1. C$_2$H$_6$ on Ru(0001) with one hcp-hollow O per four surface Ru atoms in a (2×2) arrangement, not dissociated, surface concentration 0.99E14 cm-2: rev-vdW-DF2 d$_{min}$(H_ads-Ru_surf) 2.04 Å